{"compound": "TaNbO5", "space_group": "P21/m", "system": "+3% biaxial strain in the (001) plane", "method": "PET-OMAD-S (machine-learned potential)", "strain energy [meV per atom]": 30.48, "direction-averaged in-plane stress σip (positive for tension) [GPa]": 11.81}
{"compound": "Zn7S4Se3", "space_group": "R3m", "system": "-2.4% biaxial strain in the (0001) plane", "method": "optB88-vdW", "strain energy [meV per atom]": 9.947, "direction-averaged in-plane stress σip (positive for tension) [GPa]": -3.126}
{"compound": "demicheleite-(Br) (BiSBr)", "system": "+2.4% uniaxial strain along [001], other dimensions held", "method": "PET-OMAD-S+D3(BJ) (machine-learned potential)", "strain energy [meV per atom]": 1.792, "uniaxial stress (tension positive) [GPa]": 0.899}
{"compound": "FeGa3", "space_group": "P4_2/mnm", "system": "+2.4% biaxial strain in the (001) plane, other dimensions held", "method": "PET-OMat-S (machine-learned potential)", "strain energy [meV per atom]": 14.33, "direction-averaged in-plane stress σip (positive for tension) [GPa]": 5.656}
{"compound": "ordered Hf0.5Zr0.5SiO4", "space_group": "I-4m2", "system": "+2.4% uniaxial strain along [100]", "method": "GGA-PBE", "strain energy [meV per atom]": 6.069, "uniaxial stress (tension positive) [GPa]": 7.391}
{"compound": "ordered Sn0.5Ge0.5S0.5Se0.5", "system": "freestanding sheet, +4% biaxial strain in its plane", "method": "DFT-LDA", "strain energy [meV per atom]": 23.10, "average in-plane stress (tensile positive) [N/m]": 2.025}
{"compound": "NbAs", "space_group": "I4_1md", "system": "+1.5% uniaxial strain along [100]", "method": "PET-OMat-S+D3(BJ) (machine-learned potential)", "strain energy [meV per atom]": 2.107, "uniaxial stress (tension positive) [GPa]": 2.561}
{"compound": "HfTaV4", "space_group": "R-3m", "system": "-1.5% biaxial strain in the (11-20) plane", "method": "PET-MAD-S 1.6 (machine-learned potential)", "strain energy [meV per atom]": 4.470, "direction-averaged in-plane stress σip (positive for tension) [GPa]": -3.086}
{"compound": "LiAgGeS3", "space_group": "P2_1", "system": "+2% biaxial strain in the (001) plane", "method": "revPBE+D3(BJ)", "strain energy [meV per atom]": 2.770, "direction-averaged in-plane stress σip (positive for tension) [GPa]": 1.119}
{"compound": "AlAs", "system": "+1% biaxial strain in the (111) plane", "method": "WC", "strain energy [meV per atom]": 2.252, "direction-averaged in-plane stress σip (positive for tension) [GPa]": 1.518}
{"compound": "CoAl3", "space_group": "Pm-3m", "system": "-1.2% uniaxial strain along [111]", "method": "EAM (force field)", "strain energy [meV per atom]": 0.863, "uniaxial stress (tension positive) [GPa]": -1.619}
{"compound": "YScInN3", "space_group": "P3m1", "system": "-0.8% biaxial strain in the (10-10) plane", "method": "PET-OMat-S (machine-learned potential)", "strain energy [meV per atom]": 1.778, "direction-averaged in-plane stress σip (positive for tension) [GPa]": -2.748}
{"compound": "TiSnS4", "space_group": "P-3m1", "system": "+2.4% biaxial strain in the (0001) plane", "method": "PBE+D3(BJ)", "strain energy [meV per atom]": 10.93, "direction-averaged in-plane stress σip (positive for tension) [GPa]": 3.551}
{"compound": "Ba2CaTi3O9", "space_group": "Cmmm", "system": "+2.4% shear strain between [001] and [100]", "method": "GGA-PBEsol", "strain energy [meV per atom]": 2.486, "shear stress [GPa]": 2.749}
{"compound": "ordered TiTa0.5Nb1.5N3", "space_group": "Cm", "system": "-2.4% biaxial strain in the (100) plane", "method": "PET-OMat-S (machine-learned potential)", "strain energy [meV per atom]": 24.85, "direction-averaged in-plane stress σip (positive for tension) [GPa]": -16.49}
{"compound": "HfO2", "space_group": "P4_2/nmc", "system": "+1% uniaxial strain along [001], other dimensions held", "method": "GGA-PBE", "strain energy [meV per atom]": 0.770, "uniaxial stress (tension positive) [GPa]": 2.613}
{"compound": "RbAuO2", "space_group": "Cmcm", "system": "+2.4% biaxial strain in the (001) plane, other dimensions held", "method": "GGA-PBEsol", "strain energy [meV per atom]": 4.232, "direction-averaged in-plane stress σip (positive for tension) [GPa]": 1.336}
{"compound": "NaH", "space_group": "Fm-3m", "system": "+1% biaxial strain in the (001) plane", "method": "DFT-LDA", "strain energy [meV per atom]": 0.605, "direction-averaged in-plane stress σip (positive for tension) [GPa]": 0.714}
{"compound": "Y2AlSi2", "space_group": "Immm", "system": "+3% uniaxial strain along [010]", "method": "PET-OMAD-S (machine-learned potential)", "strain energy [meV per atom]": 6.368, "uniaxial stress (tension positive) [GPa]": 3.362}
{"compound": "ordered CoGe0.25Si0.75", "space_group": "P2_1", "system": "+1.5% uniaxial strain along [001]", "method": "PET-OMat-S (machine-learned potential)", "strain energy [meV per atom]": 1.994, "uniaxial stress (tension positive) [GPa]": 3.747}
{"compound": "Co3Ni2Si10", "space_group": "Immm", "system": "+1.5% biaxial strain in the (001) plane", "method": "SevenNet-l3i5 (machine-learned potential)", "strain energy [meV per atom]": 3.449, "direction-averaged in-plane stress σip (positive for tension) [GPa]": 2.727}
{"compound": "Hf2ZrTiS8", "space_group": "P2/m", "system": "+1.5% uniaxial strain along [010]", "method": "PET-OMat-S+D3(BJ) (machine-learned potential)", "strain energy [meV per atom]": 1.845, "uniaxial stress (tension positive) [GPa]": 1.895}
{"compound": "ordered Si0.5Ge0.5", "space_group": "Pmma", "system": "+1.8% shear strain between [010] and [100]", "method": "GFN1-xTB (tight binding)", "strain energy [meV per atom]": 0.722, "shear stress [GPa]": 0.558}
{"compound": "PtAgCuAl", "space_group": "Pmmm", "system": "+2% biaxial strain in the (001) plane", "method": "EAM (force field)", "remark": "doubtful: it relaxed to a cell whose proportions differ from the given one's by over 8%", "strain energy [meV per atom]": 4.855, "direction-averaged in-plane stress σip (positive for tension) [GPa]": 2.515}